DFT results

PBE0-D3(BJ) on r2SCAN+rVV10 geometries predicts that one HF molecule in GeS2 in the amorphous state (single-cell bottleneck, center-to-nearest-atom distance 3.3 Å in the pristine glass, closest approach 2.70 Å between H and S) (remark: not checked against measurements; a learned potential made the glass) has an activation energy of permeability (peak of the lowest-barrier path across the glass, gas-phase reference) of -0.21 eV and an activation energy for diffusion, from the most stable site to the top of the easiest path through the glass of 0.39 eV.